DFT results

Crystal  System  Method  Signed vertical distance of H above the clean slab's top atoms [Å]  r(H–nearest Rh) [Å]  Distance from H to its nearest H neighbor in the adlayer [Å]  q_Bader(H) [e]
atomic H adsorbate on the Rh(111) slab  8 H adatoms per cell (14.2 nm⁻²), the most weakly bound one in its preferred site while the rest remain adsorbed  rev-vdW-DF2  1.01  1.84  2.70  -0.12